Computed values

Calculations on the reaction O-P(NMe2)2* + H2O → O-P(NMe2)(OH)* + HNMe2 (co-reactant's ligand exchange; following O-H* + P(NMe2)3 → O-P(NMe2)2* + HNMe2; the grafted P is bonded to one O of the surface) on α-cristobalite SiO2(101) slab with 4.9 single Si–OH groups per square nanometer of surface (lateral cell size 1.63 nm²) with r²SCAN+rVV10 yield a length of the new P-O bond in the product of 1.66 Å.